Within HSE06 hybrid DFT, a Be<sub>Pb</sub> center in antiferroelectric PZO (on the 4g site with 4 O neighbours at a mean 2.50 Å, with the pure elements as reservoirs) (remark: a lower state may be missing; not checked against measurements) is found to have an energy of defect formation with the Fermi level at the gap centre of -2.33 eV, a most stable charge state with the Fermi level at midgap of 0.00 e, a formation energy at the VBM for charge state 0 of -2.33 eV and a formation energy at the VBM for charge state -2 of 5.15 eV.

Ti(NH<sub>2</sub>)(HI)I<sub>2</sub>* → Ti(NH<sub>2</sub>)I<sub>2</sub>* + HI* on N/Ti-terminated TiN(100) was studied in rev-vdW-DF2 (remark: the path may not begin at the reactant's pose), where its breaking Ti-I bond distance at the TS equals 3.46 Å, its imaginary frequency of the transition state (magnitude, rigid slab) equals 9 cm^-1, its net charge on the adsorbate at the saddle point (Bader partitioning) equals -0.31 e and its change in forward activation energy on including zero-point energy equals -0.01 eV.

Within LAK on r²SCAN geometries, an H atom (neighbours Ga at 1.70 Å (which has 3 O), Zn at 1.76 Å (3 O); nearest O at 2.59 and 2.73 Å) at an O vacancy holding one H (charge -1; as H on metal; the missing O was bonded to 1 In, 1 Ga and 2 Zn; nearest metals Ga at 1.9 Å, Zn at 2.1 Å, In at 2.3 Å, Ga at 2.4 Å and Zn at 2.5 Å) in melt-quenched amorphous InGaZnO<sub>4</sub> (quench rate 270 K/ps) (remark: such values missed their lab check, which had only other elements; a learned potential made the glass; metals trap two of the electrons, and in HSE06 such forms are almost never as stable as charge +1) is found to have a C_Q(²H) of 0.068 MHz and an asymmetry parameter η of the electric field gradient tensor of 0.18.

Within r²SCAN on HSE06 geometries, a Zr<sub>i</sub> center in m-zirconium dioxide (charge +3, spin 1/2, about C1 symmetry, nucleus: O with 4 Zr at 2.03 to 2.25 Å, 2.03 Å from the atom with the most spin) is found to have an e²qQ/h for ¹⁷O of -2.03 MHz and a spin density integrated over the atom's Voronoi cell of 0.029 electrons.